{"compound": "Ag adatom on Au(100)", "method": "r2SCAN+rVV10", "nearest-neighbour distance to Au at the saddle point for the most facile hop [Å]": 2.63, "adatom height at the transition state of the easiest hop, relative to the clean surface's outermost atom [Å]": 2.07, "Bader partial charge at the lowest-barrier hop's transition state [e]": 0.26, "absolute value of the Hirshfeld-projected spin moment on the adatom, easiest-hop TS [μ_B]": 0.00}